First-principles data

Within DFT (r2SCAN), a neutral Ge-on-Ti antisite (4-fold site) in Ti3Ge2 in P4/mbm (30-atom cell, Ge-rich) is found to have a defect formation energy of 0.85 eV.